DFT results

Crystal  Symmetry  Functional  Remark  Enthalpy of mixing ΔH_mix from the P4/mbm end members Nb3Si2 and Ta3Si2 [meV per atom]
Nb1 Si2 Ta2  P4/mbm  HSE06  doubtful: it includes the strain energy of another functional's geometry  16.30